formula, functional, dipole moment [D]
gaseous RhH(SiCl3)Cp(CO), ωB97X-D3(BJ), 5.15